First-principles data

According to LAK on r2SCAN geometries, a Zn atom (bonded to 4 O; 3.06 Å from the defect) at interstitial H (charge -1; as H on metal; nearest metals In at 1.8 Å, In at 2.8 Å, Zn at 3.1 Å, Ga at 3.1 Å and Zn at 3.3 Å) in a-InGaZnO4 model prepared by cooling at 270 K/ps (remark: such values missed their lab check; a learned potential made the glass; usually not the lowest form at this charge) has a C_Q(⁶⁷Zn) of 41.6 MHz.